compound & space group & system & theory & result \\
\hline
Hf2(CN2)N2 & P-3m1 & temperature: 300 & Boltzmann equation in r²SCAN & mean lattice thermal conductivity in r2SCAN at 300 K 3.3 W/(m K); lattice thermal conductivity in its worst direction at 300 K by the Boltzmann equation in r2SCAN 3.01 W/(m K); ratio of the best direction's lattice thermal conductivity to the worst's at 300 K by the Boltzmann equation in r2SCAN 1.15; mean width of the phonons, as a share of their frequency, at 300 K by the Boltzmann equation in r2SCAN 3.62 %; share of the lattice thermal conductivity that is tunnelling between modes at 300 K by the Boltzmann equation in r2SCAN 6.26 % \\
monoclinic Ba3C4N2 & P21/c & - & r²SCAN & formation energy -0.5 eV/atom \\
NaZrSe2 & I41/amd & (101) surface & r²SCAN & work function 3.0 eV \\
rhombohedral BaVB2O6 & R-3 & temperature: 300, grain: 50 & Boltzmann equation in PET-OMat, on a structure that the potential relaxed and DFT didn't & mean lattice thermal conductivity in grains of 50 nm at 300 K by the Boltzmann equation in a learned potential 2.10 W/(m K) \\
monoclinic GeB2O5 & C2 & - & HSE & magnetic moment 0.0 μB/atom \\
Ba5In2Se8 & Cmcm & - & r²SCAN+rVV10 & formation energy -1.8 eV/atom \\
Hf4NbOsBi2 & I4/mcm & - & r²SCAN & volume 21 Å³/atom \\
rhombohedral MnCo4 (01-18) & R-3m & - & r²SCAN & work function 4.5 eV \\
Sc2W4Si3C3 & C2/m & - & r²SCAN & formation energy -0.3 eV/atom \\
ZnWN2 & P63mc & - & HSE & computed least direct gap 1.97 eV; density 11.03 g/cm³; energy above competing phases 15 meV/atom \\
L21 MgNi2Sn (331) & - & spin-paired calculation & r²SCAN & work function 4.0 eV \\
rhombohedral nickel metasilicate & R-3 & - & r²SCAN+U & bulk modulus 241 GPa \\
hexagonal Mg2SbN & P63/mmc & - & r²SCAN & bulk modulus 80 GPa \\
tetragonal Be4Si2CN4 & I-4m2 & temperature: 300 & Boltzmann equation in r²SCAN+rVV10 & mean lattice thermal conductivity in r2SCAN with dispersion forces at 300 K 34.5 W/(m K); lattice thermal conductivity in its worst direction at 300 K by the Boltzmann equation in r2SCAN 13.71 W/(m K); ratio of the best direction's lattice thermal conductivity to the worst's at 300 K by the Boltzmann equation in r2SCAN 3.28; mean width of the phonons, as a share of their frequency, at 300 K by the Boltzmann equation in r2SCAN 0.82 %; share of the lattice thermal conductivity that is tunnelling between modes at 300 K by the Boltzmann equation in r2SCAN 1.49 % \\
monoclinic MgHf2N3 & C2/m & - & GGA-PBEsol & resistivity at 300 K of a square wire 8 nm wide 38.4 μΩ cm \\
monoclinic CAsOF7 & P21/c & - & rev-vdW-DF2 & formation energy -1.9 eV/atom \\
Cs4Li3Fe2Cr3O16 & P3 & element: Fe & PBEsol+U+V & mean U by linear response 7.00 eV; mean V to the ligands by linear response 1.76 eV; d share of the valence-band top by PBEsol+U+V 14 % \\
half-Heusler ScPdBi (110) & - & - & r²SCAN & surface energy 1.1 J/m2 \\
tetragonal Mg4VO5 & I4/mmm & temperature: 300 & Boltzmann equation in PET-OMat, on a structure that the potential relaxed and DFT didn't & mean lattice thermal conductivity at 300 K by the Boltzmann equation in a learned potential 21.82 W/(m K); lattice thermal conductivity in its best direction at 300 K by the Boltzmann equation in a learned potential 24.41 W/(m K); lattice thermal conductivity in its worst direction at 300 K by the Boltzmann equation in a learned potential 16.63 W/(m K); ratio of the best direction's lattice thermal conductivity to the worst's at 300 K by the Boltzmann equation in a learned potential 1.47; mean lattice thermal conductivity with one isotope of each element at 300 K by the Boltzmann equation in a learned potential 22.81 W/(m K); mean width of the phonons, as a share of their frequency, at 300 K by the Boltzmann equation in a learned potential 1.12 % \\
orthorhombic Nb2ON2F & Cmmm & - & r²SCAN & shear modulus 136 GPa; Young's modulus 347 GPa \\
tetragonal cadmium diarsenide & I4122 & carriers: holes, per-atom: 0.1 & r²SCAN & superconducting temperature with 0.1 holes per atom in r2SCAN 8.4 K; superconducting temperature by anisotropic theory with 0.1 holes per atom in r2SCAN 8.7 K; electron-phonon coupling λ with 0.1 holes per atom in r2SCAN 1.21; logarithmic mean energy of the phonons that couple with 0.1 holes per atom in r2SCAN 7.8 meV \\
tetragonal Li7Sr3Mg3O3F13 & P4/nmm & - & r²SCAN & volume 11 Å³/atom \\
KNaTlBi & F-43m & - & r²SCAN+rVV10 & formation energy -0.3 eV/atom \\
monoclinic LiBe2GaSe4 & Pc & - & r²SCAN & electronic permittivity by r2SCAN 5.64 \\